Calculated properties

Q: What does r2SCAN give for an O atom (bonded to 1 In, 1 Ga and 1 Zn; 3.42 Å from the defect) at interstitial H (charge -1; as a hydroxyl; nearest metals Zn at 2.4 Å, Ga at 2.5 Å, In at 2.5 Å, In at 2.8 Å and Ga at 3.2 Å) in low-density a-InGaZnO4 model with ρ = 5.53 g·cm⁻³ (remark: not checked against measurements; a learned potential made the glass; metals trap two of the electrons, and in HSE06 such forms are almost never as stable as charge +1; includes a lasting rearrangement of the glass; without the cell's charged background, about 0.2 eV higher per unit of positive charge; with the core hole its sign may differ)?
A: The initial-state contribution to the O 1s binding energy shift from the average over O atoms in the defect-free film is -0.74 eV and the initial-state ΔBE(O 1s) vs. the same atom without the defect is -0.21 eV.